DFT results

- monoclinic ordered Hg$_{0.25}$Cd$_{0.75}$Se$_{0.25}$Te$_{0.75}$ (space group Cm): DFT-PBEsol min. optical phonon freq. at Γ (imag. as negative) 23.98 cm^-1